Crystal	System	Functional	Remark	RMS field spread σB of the whole In, Ga and H EPR hyperfine pattern about its center of gravity [mT]	rms width of the whole ESR spectrum from In, Ga and H hyperfine coupling with the dominant nucleus omitted [mT]	Unpaired-spin participation ratio relative to the cell size (about 170 atoms)
amorphous In-Ga-Zn oxide (In:Ga:Zn = 3:1:2)	interstitial H (charge 0; as H on metal; nearest metals Zn at 1.7 Å, In at 1.9 Å, In at 2.8 Å, Zn at 2.9 Å and Zn at 3.0 Å)	LAK on r2SCAN geometries	not checked against measurements; a learned potential made the glass; the structure isn't a minimum in HSE06; this form is never the stable one in HSE06	15.1	11.0	0.064